| Compound | Space group | System | Method | Shortest distance from Zn to the nearest Zn [Å] | Shortest distance from Zn to the nearest Ti [Å] | Shortest distance from Zn to the nearest Si [Å] | Shortest distance from Ti to the nearest Ti [Å] | Shortest distance from Ti to the nearest Si [Å] | Shortest distance from Si to the nearest Si [Å] |
|---|---|---|---|---|---|---|---|---|---|
| TiSi2 | Fddd, orthorhombic | zinc atoms randomly occupying silicon lattice sites, 4% of Si sites, equivalent to 2.9 per 100 total lattice sites | DFT-PBEsol | 2.57 | 2.59 | 2.52 | 3.06 | 2.48 | 2.48 |